NiFe₂S₃ in R3̄c, no. 167
functional: r²SCAN
D_calc: 4.92 g/cc
formation energy ΔEcp relative to the most competing phases: 97 meV/atom
crystal binding energy relative to isolated atoms: 4.24 eV atom⁻¹
electronic density of states at the Fermi level N(EF): 0.35 per eV per atom

Mo₂OBr₂Cl₄ in P1̄, no. 2
functional: r2SCAN+rVV10
D_calc: 4.04 g/cc
formation energy ΔEcp relative to the most competing phases: 11 meV/atom
crystal binding energy relative to isolated atoms: 3.75 eV atom⁻¹

BaZrO₃ in I4/mcm, no. 140
functional: r²SCAN
D_calc: 6.18 g/cc
formation energy ΔEcp relative to the most competing phases: -52 meV/atom
crystal binding energy relative to isolated atoms: 6.85 eV atom⁻¹
experiment: BaZrO3 (cubic perovskite, Pm-3m): density 6.24 g/cm³

K₃CuSb₂ in P2₁, no. 4, spin-restricted
functional: r²SCAN
D_calc: 3.34 g/cc
crystal binding energy relative to isolated atoms: 2.35 eV atom⁻¹